First-principles data

Q: What does r²SCAN give for K2ZnCr2O8·2H2O (C2/c)?
A: The energy separation between the two highest valence bands is 0.00 eV.

Q: What does r2SCAN+U give for CuMg4O5 (I4/mmm, No. 139)?
A: The average net Bader charge per Cu atom is 1.16 e, the average net Bader charge per Mg atom is 1.75 e and the average net Bader charge per O atom is -1.63 e.

Q: What does r²SCAN give for GeLa2Pd4Sn3 (P-4m2, No. 115)?
A: The ρλ figure of merit along the worst transport axis is 31.5 ×10⁻¹⁶ Ω m².

Q: What does r²SCAN give for BiCu3Pd4 (P4/mmm, No. 123)?
A: The average QTAIM atomic volume of Pd is 16.3 Å^3, the average QTAIM atomic volume of Cu is 11.6 Å^3 and the average QTAIM atomic volume of Bi is 18.7 Å^3.

Task: estimate the r2SCAN+rVV10 result for Y3SI7 (P3m1).
Answer: V/N 39.2 A^3/atom

Q: What does r²SCAN give for Au2SiSb (R-3m)?
A: The CIELAB lightness is 92, the colour parameter a* is 0.00, the b* coordinate in CIELAB colour space is 0.00 and the chroma C* is 0.00.

Q: What does r2SCAN+rVV10 give for KHgBr2Cl (P21/m)?
A: The effective mass of electrons at an angle of 5° to the crystallographic a axis is 0.30 m0, the electron mass parallel to the b-axis is 0.55 m0 and the electron effective mass along a direction 5° from the reciprocal axis c* is 0.65 m0.

Task: estimate the HSE06 result for Na2S4ScTi (P2/m, No. 10).
Answer: calculated min. direct gap 1.97 eV

Q: What does r²SCAN give for FeMn2 (I4/mmm, No. 139)?
A: The Mn 3d PDOS per atom integrated over occupied states is 5.7, the Mn 3d-band center vs. EF (occupied states) is -2.54 eV, the Fe 3d PDOS per atom integrated over occupied states is 6.8 and the Fe 3d-band center vs. EF (occupied states) is -2.39 eV.

Q: What does r2SCAN+rVV10 give for C15H10BrClO2S (P-1, No. 2)?
A: The energy separation between the two highest valence bands is 0.00 eV.

Q: What does r²SCAN give for MgPtZn (Cmcm, No. 63)?
A: The V/N is 16.6 A^3/atom.

Task: estimate the r2SCAN+U result for Cr4Si2O7Br2 (Pc).
Answer: average QTAIM atomic volume of Cr 12.3 Å^3, average QTAIM atomic volume of Si 2.8 Å^3, average QTAIM atomic volume of O 14.3 Å^3 and average QTAIM atomic volume of Br 31.8 Å^3

Task: estimate the r²SCAN result for BaCuZn (P-6m2).
Answer: ΔEf -0.09 eV atom⁻¹

Task: estimate the r2SCAN+U result for CrLaO6RaTi (F-43m, No. 216).
Answer: Cr-projected spin moment magnitude from a calculation with spin-orbit coupling 2.38 Bohr magnetons

Task: estimate the r²SCAN result for Cr3V4 (R-3m, No. 166).
Answer: ΔEf 0.06 eV atom⁻¹

Q: What does HSE06 give for AuI2K (R-3m, No. 166)?
A: The calculated min. direct gap is 4.48 eV, the calculated band gap including spin-orbit coupling is 3.67 eV and the calculated minimum direct band gap with spin-orbit coupling is 4.12 eV.